Computed values

ordered RbSr0.5Ca0.5As0.5P0.5 (Pm)
functional: SevenNet-0+D3(BJ) (machine-learned potential)
cell volume per atom: 34.6 Å3/atom

Ba3RuO5 (Immm)
functional: MACE-MPA-0 (machine-learned potential)
cell volume per atom: 17.3 Å3/atom